Simulation summary

Task: estimate the GGA-PBE result for Ag₇CuO₄ (#166) (biaxial ε_∥ = -2%, (101̄0) plane) (remark: doubtful: the gap is so narrow that the bands may be crossed or inverted).
Answer: calculated E_g 0.1 eV

Task: estimate the GGA-PBE result for FeMnNa₂F₆ (#12) (remark: not the ground state).
Answer: Hill-averaged shear modulus G_H 19.02 GPa, VRH Young's modulus 51.04 GPa, highest spin magnetic moment among all atomic sites 4.203 μ_B, Poisson's ratio from the Hill-averaged bulk and shear moduli 0.342, polycrystalline longitudinal sound velocity 4.714 km/s and isotropic aggregate V_S 2.311 km/s

Q: What does r2SCAN+rVV10 give for ordered WS₀.₅Se₁.₅ (#156) (uniaxially strained by -0.75% along [11̄00])?
A: The calculated E_g (direct) is 1.380 eV.

Task: estimate the DFT-LDA result for Hf₂ZnMgO₆ (#146).
Answer: volume 11 Å³/atom

Q: What does GGA-PBEsol give for GaCd₃N (#221)?
A: The frequency of the lowest Γ-point optical mode (negative values denote imaginary frequencies) is -36.11 cm⁻¹.

Q: What does r²SCAN give for NiCoCsF₆ (#74)?
A: The highest spin magnetic moment among all atomic sites is 3.200 μ_B.

Task: estimate the rev-vdW-DF2 result for Mo₃WS₄Se₄ (#156) (under +5.4% shear between [112̄0] and [11̄00]) (remark: doubtful: the gap is so narrow that the bands may be inverted).
Answer: harmonic average of the effective mass of holes over crystal directions 1.121 mₑ

Q: What does GGA-PBEsol give for SnIn₂Cu₂Sb (#115) (biaxial ε_∥ = +4.5%, (001) plane)?
A: The perpendicular strain ε_⊥ along the (001) normal is -3.535 %.